DFT results

Q: What does r2SCAN give for cubic CN7Ti8 (#225)?
A: The colour CIELAB (L*) is 74, the colour CIELAB (a*) is 25, the colour CIELAB (b*) is 36 and the colour CIELAB (C*) is 43.